Relaxed structures from a DFT study of interstitial O at the perfect basal screw dislocation in AlN (P63mc)

They can include metastable forms and reference structures, such as a clean host or a free molecule. Learned potentials proposed many of the starting structures, and made any amorphous part.

The defect in the perfect supercell (Al288N288O, charge +3, net moment 1 μB), relaxed in r2SCAN:
577
Lattice="16.144 -14.9349 0 16.144 14.9349 0 0 0 12.4276" pbc="T T T"
N 14.354 -10.561 0.001
N 19.749 -10.526 0.012
Al 17.934 -9.945 0.012
N 17.934 -8.071 0.001
N 23.306 -8.075 0.003
Al 19.73 -7.46 0.003
N 19.726 -5.573 0.002
N 25.101 -5.587 -0.001
Al 12.56 -4.981 -0.001
Al 17.936 -4.97 0.002
Al 23.309 -4.987 0
N 12.561 -3.085 0
N 17.936 -3.078 0
Al 8.982 -2.509 -0.001
Al 14.353 -2.49 0
Al 19.728 -2.488 0
N 3.608 -0.662 0.001
N 8.973 -0.607 0.001
N 14.353 -0.591 -0.001
Al 7.188 -0.029 0.002
Al 12.561 -0.008 0
Al 17.938 0 -0.001
N 7.177 1.878 0.006
N 12.558 1.894 0
Al 8.983 2.471 0.002
Al 14.351 2.484 -0.001
N 8.961 4.37 0.002
Al 7.176 4.965 0.004
Al 12.549 4.96 0
N 12.546 6.866 -0.001
Al 8.959 7.449 0.001
Al 14.335 7.431 0.005
Al 17.947 9.934 0.005
Al 14.3 12.42 0.047
Al 3.934 2.593 0.057
N 18.203 -12.751 0.438
N 15.252 -13.056 1.548
N 26.002 -3.1 1.548
N 27.804 -0.618 1.543
Al 26 -0.02 1.549
Al 31.389 -0.03 1.546
N 26.01 1.878 1.549
Al 27.791 2.472 1.55
N 17.041 4.39 1.55
N 20.635 6.872 1.548
N 17.04 9.371 1.545
N 15.231 11.815 1.536
N 11.666 -10.568 1.551
N 17.022 -10.495 1.587
Al 15.208 -9.919 1.558
Al 20.647 -9.928 1.595
N 9.876 -8.074 1.552
N 20.622 -8.054 1.562
N 15.241 -8.047 1.554
Al 11.664 -7.476 1.553
Al 17.037 -7.458 1.559
Al 22.423 -7.468 1.557
N 6.291 -5.589 1.552
N 11.67 -5.58 1.553
N 17.042 -5.571 1.554
N 22.415 -5.577 1.554
Al 9.876 -4.994 1.553
Al 15.248 -4.974 1.555
Al 20.624 -4.976 1.555
Al 25.993 -5.001 1.553
N 4.499 -3.115 1.564
N 9.873 -3.094 1.553
N 15.249 -3.081 1.554
N 20.623 -3.083 1.553
Al 6.305 -2.522 1.559
Al 11.667 -2.498 1.554
Al 17.041 -2.486 1.554
Al 22.415 -2.496 1.553
Al 27.783 -2.516 1.553
N 0.888 -0.652 1.552
N 6.287 -0.62 1.557
N 11.664 -0.599 1.553
N 17.042 -0.588 1.552
N 22.42 -0.599 1.551
Al 4.506 -0.05 1.567
Al 9.874 -0.018 1.556
Al 15.249 -0.002 1.553
Al 20.626 -0.005 1.552
N 4.553 1.859 1.61
N 9.867 1.883 1.557
N 15.248 1.9 1.552
N 20.629 1.895 1.551
Al 6.356 2.467 1.594
Al 11.664 2.474 1.555
Al 17.042 2.484 1.552
Al 22.422 2.477 1.551
N 6.274 4.364 1.561
N 11.654 4.376 1.553
N 22.427 4.378 1.551
Al 9.862 4.96 1.556
Al 15.247 4.965 1.554
Al 20.634 4.965 1.551
Al 26.01 4.963 1.552
N 9.854 6.86 1.554
N 15.246 6.876 1.552
Al 11.646 7.443 1.556
Al 17.043 7.449 1.552
Al 22.436 7.444 1.552
N 11.648 9.348 1.551
Al 15.233 9.906 1.559
Al 20.648 9.915 1.563
Al 17.012 12.363 1.606
Al 16.908 -12.307 1.837
N 17.947 -13.069 3.147
Al 14.308 -12.464 3.122
N 14.352 -10.571 3.105
N 19.726 -10.564 3.113
Al 12.548 -9.966 3.108
Al 17.953 -9.918 3.146
N 12.563 -8.073 3.107
N 23.309 -8.074 3.11
N 17.939 -8.047 3.117
Al 8.979 -7.485 3.106
Al 14.346 -7.46 3.114
Al 19.733 -7.452 3.119
N 8.981 -5.586 3.106
N 14.355 -5.571 3.11
N 19.729 -5.567 3.11
N 25.102 -5.586 3.106
Al 7.191 -5.004 3.108
Al 12.56 -4.982 3.108
Al 17.935 -4.973 3.11
Al 23.31 -4.988 3.109
N 7.187 -3.102 3.11
N 12.561 -3.086 3.107
N 17.936 -3.08 3.107
N 23.313 -3.092 3.106
N 28.693 -3.103 3.099
Al 3.601 -2.526 3.113
Al 8.984 -2.511 3.109
Al 14.353 -2.49 3.107
Al 19.728 -2.49 3.107
Al 25.102 -2.507 3.105
N 3.586 -0.618 3.106
N 8.978 -0.611 3.11
N 14.354 -0.592 3.106
N 19.731 -0.593 3.105
N 25.111 -0.609 3.101
N 30.494 -0.616 3.089
Al 1.8 -0.046 3.107
Al 7.192 -0.033 3.117
Al 12.561 -0.01 3.108
Al 17.938 -0.002 3.106
Al 23.314 -0.013 3.104
Al 28.686 -0.03 3.101
N 7.201 1.869 3.135
N 12.557 1.891 3.108
N 17.939 1.899 3.104
N 23.32 1.886 3.103
N 28.689 1.869 3.102
Al 3.613 2.478 3.14
Al 8.992 2.47 3.12
Al 14.351 2.479 3.106
Al 19.733 2.481 3.104
Al 25.109 2.472 3.103
N 8.965 4.37 3.11
N 14.347 4.383 3.104
N 19.735 4.384 3.103
N 25.12 4.37 3.104
Al 7.18 4.966 3.119
Al 12.551 4.959 3.107
Al 17.941 4.964 3.104
Al 23.325 4.961 3.105
N 12.548 6.862 3.105
N 17.94 6.872 3.101
N 23.329 6.861 3.105
Al 14.34 7.439 3.11
Al 19.74 7.44 3.107
Al 8.96 7.45 3.109
N 14.34 9.345 3.104
N 19.737 9.345 3.107
Al 12.541 9.927 3.106
Al 17.948 9.912 3.115
N 17.945 11.819 3.112
Al 14.331 12.414 3.111
N 0.893 -0.622 4.647
N 15.247 -13.062 4.653
Al 17.034 -12.465 4.708
N 11.665 -10.57 4.659
N 17.041 -10.572 4.666
Al 15.242 -9.963 4.663
Al 20.633 -9.967 4.676
N 9.875 -8.075 4.659
N 15.25 -8.072 4.66
N 20.62 -8.074 4.665
Al 11.664 -7.478 4.661
Al 17.036 -7.458 4.671
Al 22.416 -7.478 4.665
N 6.287 -5.588 4.659
N 11.669 -5.582 4.661
N 17.041 -5.57 4.665
N 22.413 -5.582 4.661
Al 9.877 -4.995 4.661
Al 15.248 -4.974 4.663
Al 20.624 -4.978 4.665
Al 25.995 -5 4.659
N 4.492 -3.104 4.659
N 9.875 -3.096 4.662
N 15.249 -3.08 4.661
N 20.624 -3.084 4.661
N 26.002 -3.1 4.657
Al 6.292 -2.518 4.662
Al 11.668 -2.5 4.662
Al 17.041 -2.487 4.661
Al 22.416 -2.498 4.659
Al 27.788 -2.517 4.656
N 6.28 -0.616 4.663
N 11.665 -0.601 4.662
N 17.043 -0.59 4.66
N 22.421 -0.6 4.657
N 27.8 -0.617 4.652
Al 4.496 -0.032 4.667
Al 9.875 -0.019 4.665
Al 15.249 -0.004 4.66
Al 20.627 -0.006 4.658
Al 26 -0.021 4.656
Al 31.385 -0.033 4.652
N 4.49 1.871 4.677
N 9.873 1.881 4.67
N 15.248 1.897 4.659
N 20.629 1.893 4.657
N 26.006 1.877 4.657
Al 6.292 2.466 4.676
Al 11.666 2.474 4.664
Al 17.042 2.481 4.658
Al 22.422 2.475 4.657
Al 27.788 2.469 4.658
N 6.273 4.365 4.665
N 11.655 4.375 4.661
N 17.041 4.383 4.657
N 22.428 4.375 4.657
Al 9.863 4.96 4.665
Al 15.246 4.959 4.659
Al 20.635 4.96 4.658
Al 26.011 4.962 4.658
N 9.855 6.859 4.661
N 15.244 6.864 4.657
N 20.637 6.862 4.657
Al 11.648 7.444 4.659
Al 17.04 7.437 4.658
Al 22.433 7.445 4.659
N 11.648 9.347 4.657
N 17.035 9.343 4.655
Al 15.241 9.92 4.656
Al 20.642 9.926 4.66
N 15.246 11.829 4.651
Al 17.04 12.408 4.66
N 17.946 -13.077 6.215
Al 14.332 -12.466 6.204
N 14.353 -10.572 6.214
N 19.725 -10.573 6.222
Al 12.553 -9.97 6.211
Al 17.939 -9.963 6.223
N 12.564 -8.075 6.213
N 17.933 -8.074 6.22
N 23.307 -8.078 6.217
Al 8.978 -7.485 6.212
Al 14.35 -7.472 6.215
Al 19.727 -7.472 6.219
N 8.98 -5.586 6.213
N 14.357 -5.579 6.215
N 19.727 -5.579 6.216
N 25.101 -5.588 6.212
Al 7.189 -5.002 6.212
Al 12.563 -4.986 6.214
Al 17.936 -4.975 6.217
Al 23.308 -4.992 6.214
N 7.183 -3.1 6.214
N 12.563 -3.089 6.215
N 17.936 -3.081 6.215
N 23.311 -3.094 6.213
N 28.695 -3.105 6.211
Al 3.597 -2.525 6.208
Al 8.98 -2.509 6.214
Al 14.354 -2.491 6.215
Al 19.729 -2.489 6.214
Al 25.1 -2.509 6.21
N 3.586 -0.621 6.215
N 8.971 -0.609 6.216
N 14.354 -0.593 6.215
N 19.731 -0.593 6.213
N 25.108 -0.611 6.208
N 30.488 -0.623 6.203
Al 1.799 -0.044 6.2
Al 7.183 -0.026 6.218
Al 12.562 -0.01 6.215
Al 17.938 -0.002 6.213
Al 23.313 -0.013 6.21
Al 28.686 -0.028 6.205
N 7.175 1.875 6.224
N 12.56 1.89 6.216
N 17.938 1.898 6.213
N 23.317 1.885 6.21
N 28.695 1.871 6.208
Al 3.599 2.466 6.227
Al 8.974 2.468 6.219
Al 14.352 2.478 6.213
Al 19.733 2.478 6.211
Al 25.105 2.472 6.208
N 8.962 4.369 6.216
N 14.347 4.38 6.212
N 19.736 4.379 6.211
N 25.119 4.37 6.211
Al 7.173 4.96 6.219
Al 12.552 4.959 6.213
Al 17.943 4.959 6.209
Al 23.324 4.961 6.211
N 12.548 6.862 6.212
N 17.942 6.862 6.208
N 23.329 6.861 6.211
Al 8.957 7.448 6.214
Al 14.341 7.439 6.206
Al 19.74 7.44 6.209
N 14.34 9.346 6.207
N 19.735 9.345 6.21
Al 12.542 9.926 6.208
Al 17.944 9.917 6.202
N 17.941 11.824 6.201
Al 14.337 12.411 6.198
Al 17.026 -12.47 7.718
N 0.885 -0.632 7.745
Al 31.38 -0.038 7.748
Al 15.243 9.91 7.749
Al 17.041 12.403 7.733
N 15.238 -13.07 7.762
N 11.665 -10.569 7.765
N 17.038 -10.58 7.777
Al 15.241 -9.964 7.764
Al 20.628 -9.97 7.769
N 9.875 -8.075 7.766
N 15.25 -8.075 7.769
N 20.618 -8.077 7.773
Al 11.664 -7.478 7.765
Al 17.037 -7.466 7.769
Al 22.414 -7.48 7.769
N 6.288 -5.588 7.765
N 11.669 -5.582 7.767
N 17.042 -5.576 7.77
N 22.412 -5.584 7.768
Al 9.876 -4.994 7.766
Al 15.249 -4.977 7.768
Al 20.623 -4.981 7.767
Al 25.992 -5.003 7.764
N 4.489 -3.106 7.762
N 9.874 -3.095 7.766
N 15.25 -3.083 7.768
N 20.623 -3.086 7.767
N 25.999 -3.103 7.766
Al 6.29 -2.518 7.764
Al 11.668 -2.5 7.767
Al 17.041 -2.487 7.768
Al 22.414 -2.498 7.765
Al 27.78 -2.519 7.754
N 6.275 -0.616 7.771
N 11.664 -0.6 7.768
N 17.042 -0.589 7.767
N 22.42 -0.601 7.765
N 27.795 -0.622 7.758
Al 4.489 -0.033 7.768
Al 9.873 -0.019 7.768
Al 15.25 -0.002 7.768
Al 20.626 -0.006 7.766
Al 25.995 -0.021 7.76
N 4.479 1.869 7.786
N 9.869 1.882 7.769
N 15.249 1.899 7.768
N 20.629 1.894 7.766
N 26.001 1.876 7.761
Al 6.283 2.466 7.77
Al 11.663 2.474 7.767
Al 17.043 2.483 7.766
Al 22.422 2.475 7.764
Al 27.78 2.47 7.752
N 6.269 4.364 7.773
N 11.654 4.376 7.767
N 17.041 4.387 7.766
N 22.428 4.375 7.765
Al 9.861 4.958 7.768
Al 15.245 4.959 7.763
Al 20.636 4.96 7.763
Al 26.01 4.963 7.764
N 9.853 6.859 7.768
N 15.242 6.866 7.762
N 20.637 6.862 7.762
Al 11.645 7.441 7.761
Al 17.04 7.433 7.755
Al 22.434 7.445 7.764
N 11.646 9.345 7.762
N 17.034 9.337 7.753
Al 20.643 9.924 7.758
N 15.246 11.82 7.771
Al 14.292 12.418 9.245
N 17.926 -13.092 9.286
Al 14.28 -12.46 9.274
N 14.353 -10.572 9.322
N 19.721 -10.572 9.331
Al 12.547 -9.965 9.317
Al 17.945 -9.948 9.312
N 12.564 -8.073 9.32
N 17.932 -8.071 9.327
N 23.307 -8.077 9.324
Al 8.978 -7.485 9.318
Al 14.35 -7.467 9.317
Al 19.727 -7.462 9.319
N 8.98 -5.585 9.319
N 14.356 -5.576 9.321
N 19.726 -5.574 9.322
N 25.1 -5.588 9.319
Al 7.19 -5.003 9.316
Al 12.562 -4.984 9.32
Al 17.935 -4.973 9.321
Al 23.307 -4.99 9.319
N 7.184 -3.1 9.316
N 12.562 -3.087 9.321
N 17.936 -3.08 9.321
N 23.31 -3.093 9.319
N 28.691 -3.113 9.323
Al 3.602 -2.533 9.307
Al 8.982 -2.51 9.319
Al 14.354 -2.49 9.32
Al 19.728 -2.489 9.32
Al 25.098 -2.507 9.317
N 3.573 -0.624 9.329
N 8.973 -0.609 9.322
N 14.353 -0.591 9.321
N 19.731 -0.592 9.32
N 25.109 -0.609 9.317
N 30.477 -0.646 9.31
Al 1.782 -0.073 9.289
Al 7.186 -0.03 9.318
Al 12.561 -0.008 9.321
Al 17.938 0 9.32
Al 23.312 -0.012 9.318
Al 28.668 -0.03 9.309
N 7.182 1.871 9.316
N 12.558 1.893 9.322
N 17.939 1.901 9.321
N 23.319 1.886 9.319
N 28.671 1.864 9.307
Al 3.592 2.472 9.327
Al 8.98 2.469 9.318
Al 14.351 2.482 9.321
Al 19.733 2.483 9.319
Al 25.108 2.472 9.317
N 8.961 4.368 9.323
N 14.348 4.389 9.321
N 19.734 4.387 9.319
N 25.12 4.37 9.318
Al 7.175 4.963 9.319
Al 12.549 4.959 9.319
Al 17.941 4.966 9.318
Al 23.325 4.961 9.317
N 12.546 6.865 9.318
N 17.939 6.879 9.319
N 23.329 6.861 9.318
Al 8.958 7.448 9.32
Al 14.336 7.43 9.306
Al 19.745 7.436 9.313
N 19.74 9.34 9.313
N 14.337 9.355 9.311
Al 12.527 9.916 9.314
Al 17.954 9.893 9.285
N 17.937 11.793 9.28
Al 16.845 -12.39 10.583
N 15.179 -13.082 10.838
N 0.821 -0.759 10.79
Al 31.356 -0.045 10.848
Al 17.04 12.307 10.792
N 11.666 -10.569 10.872
N 17.035 -10.587 10.885
Al 15.221 -9.941 10.877
Al 20.642 -9.938 10.852
N 9.875 -8.075 10.872
N 15.25 -8.065 10.876
N 20.621 -8.061 10.875
Al 11.663 -7.475 10.872
Al 17.038 -7.456 10.876
Al 22.421 -7.47 10.876
N 6.291 -5.59 10.872
N 11.669 -5.58 10.874
N 17.042 -5.571 10.876
N 22.414 -5.579 10.875
Al 9.876 -4.993 10.873
Al 15.248 -4.972 10.873
Al 20.622 -4.978 10.875
Al 25.99 -5.002 10.872
N 4.497 -3.118 10.855
N 9.873 -3.094 10.873
N 15.249 -3.08 10.874
N 20.623 -3.085 10.874
N 25.999 -3.101 10.871
Al 6.301 -2.518 10.867
Al 11.667 -2.498 10.874
Al 17.041 -2.485 10.874
Al 22.414 -2.497 10.873
Al 27.775 -2.513 10.868
N 6.277 -0.612 10.875
N 11.664 -0.598 10.874
N 17.042 -0.588 10.874
N 22.42 -0.599 10.872
N 27.798 -0.617 10.869
Al 4.493 -0.039 10.873
Al 9.873 -0.018 10.874
Al 15.249 -0.001 10.874
Al 20.626 -0.004 10.873
Al 25.994 -0.018 10.87
N 4.492 1.874 10.891
N 9.866 1.884 10.875
N 15.248 1.901 10.874
N 20.629 1.896 10.873
N 26.008 1.878 10.872
Al 6.323 2.465 10.858
Al 11.662 2.475 10.874
Al 17.042 2.486 10.873
Al 22.422 2.477 10.872
Al 27.789 2.47 10.871
N 6.269 4.362 10.879
N 11.653 4.378 10.874
N 17.04 4.394 10.873
N 22.427 4.378 10.872
Al 9.86 4.959 10.875
Al 15.246 4.97 10.872
Al 20.635 4.965 10.873
Al 26.01 4.963 10.871
N 9.853 6.859 10.874
N 15.246 6.893 10.87
N 20.636 6.871 10.874
Al 11.644 7.44 10.872
Al 17.049 7.445 10.871
Al 22.437 7.443 10.872
N 11.645 9.345 10.87
N 17.034 9.396 10.87
Al 15.221 9.809 10.866
Al 20.649 9.913 10.859
O 15.216 11.785 10.859
N 1.603 1.455 12.026
Al 14.329 -12.447 12.425
Al 12.545 -9.964 12.425
N 12.563 -8.071 12.426
Al 8.979 -7.484 12.426
Al 14.345 -7.455 12.426
N 8.98 -5.585 12.426
N 14.355 -5.569 12.426
Al 7.19 -5.003 12.425
N 7.181 -3.1 12.425
N 23.311 -3.091 12.426
N 28.697 -3.109 12.411
Al 3.664 -2.579 12.425
Al 25.099 -2.506 12.425
Al 1.775 -0.59 12.368
N 19.731 -0.591 12.426
N 25.11 -0.608 12.424
N 30.5 -0.638 12.408
Al 23.312 -0.012 12.425
Al 28.68 -0.024 12.42
N 17.938 1.902 12.426
N 23.319 1.887 12.425
N 28.705 1.871 12.425
Al 19.733 2.483 12.426
Al 25.108 2.473 12.425
N 14.348 4.392 12.425
N 19.733 4.387 12.425
N 25.12 4.371 12.425
Al 17.942 4.969 12.426
Al 23.325 4.961 12.425
N 17.941 6.884 12.423
N 23.33 6.861 12.426
Al 19.741 7.451 12.425
N 14.337 9.357 12.423
N 19.731 9.373 12.423
Al 12.527 9.919 12.424
N 17.921 11.915 12.41
